monoclinic ordered In₀.₇₅Al₀.₂₅P₀.₇₅Sb₀.₂₅ (#8) | GGA-PBEsol | B0: 62 GPa
MgLaNO (Pmc21) | MACE-MPA-0 (machine-learned potential) | B0: 86 GPa
LaPdMnGe2 (I-4m2) | SevenNet-0 (machine-learned potential) | B0: 79 GPa
orthorhombic In₅Sb₃Te₃ (#25) | PET-MAD-S 1.6 (machine-learned potential) | B0: 28 GPa
Mn8B3C (P422) | GGA-PBEsol | B0: 355 GPa
tetragonal NbMoVCrC₂ (#99) | MACE-MPA-0 (machine-learned potential) | B0: 278 GPa
MgGeBi2 (I-42d) | N12 | B0: 34 GPa
trigonal TaWSi₂C₄ (#156) | GGA-PBEsol | B0: 226 GPa
cubic MgTiRhIn (#216) | GGA-PBEsol | B0: 130 GPa
rhombohedral ordered Mg₀.₄Zn₀.₆S₀.₄Se₀.₆ (#160) | PET-OMAD-S (machine-learned potential) | B0: 59 GPa
monoclinic BiGaS₃ (#11) | PET-OMAD-S (machine-learned potential) | B0: 23 GPa
orthorhombic Rh₃In₄ (#65) | PET-OMAD-S (machine-learned potential) | B0: 133 GPa
orthorhombic W₃Pt₆Co₂Cu (#65) | GGA-PBEsol | B0: 264 GPa
CoWMo6 (C2/m) | EAM (force field) (remark: not the ground state) | B0: 239 GPa
monoclinic K₃BAsP (#9) | GGA-PBEsol | B0: 19 GPa
orthorhombic Ti₃Ni₂PdGe₃ (#38) | GGA-PBEsol | B0: 173 GPa